Computed values

At the r²SCAN level, melt-quenched amorphous Si0.7Y0.3OxNy (N/(N+O) = 0.36) (remark: a learned potential made the glass) shows a static dielectric constant ε_0 of 9.960.
At the r²SCAN level, amorphous Y70Zr16Hf14 oxide (remark: a learned potential made the glass) shows a static dielectric constant ε_0 of 23.118.
According to r²SCAN, melt-quenched amorphous In0.7Si0.3O1.65 (remark: a learned potential made the glass) has a static dielectric constant ε_0 of 11.597.
According to r²SCAN, melt-quenched amorphous Al0.73Y0.17Sc0.1OxNy (N/(N+O) = 0.36) (remark: a learned potential made the glass) has a static dielectric constant ε_0 of 12.923.
According to r²SCAN, melt-quenched amorphous Ge36Si27Te37 (remark: a learned potential made the glass) has a static dielectric constant ε_0 of 20.143.
At the r²SCAN level, melt-quenched amorphous Si0.93Mg0.07OxNy (N/(N+O) = 0.82) (remark: a learned potential made the glass) shows a static dielectric constant ε_0 of 8.168.
At the r²SCAN level, melt-quenched amorphous As34Ge29Se37 (remark: a learned potential made the glass) shows a static dielectric constant ε_0 of 14.337.
At the r²SCAN level, melt-quenched amorphous Si0.55C0.45 (2.476 g/cm3) (remark: a learned potential made the glass) shows a static dielectric constant ε_0 of 12.825.
According to r²SCAN, amorphous In52Ga23Sn19Zn6 oxide (remark: a learned potential made the glass) has a static dielectric constant ε_0 of 14.976.
According to r²SCAN, melt-quenched amorphous Ge10Sb35Se55 (remark: a learned potential made the glass) has a static dielectric constant ε_0 of 23.874.
According to r²SCAN, melt-quenched amorphous Ta0.86Zr0.14O2.43 (remark: a learned potential made the glass) has a static dielectric constant ε_0 of 19.623.
According to r²SCAN, melt-quenched amorphous Si0.76Zr0.24OxNy (N/(N+O) = 0.68) (remark: a learned potential made the glass) has a static dielectric constant ε_0 of 11.636.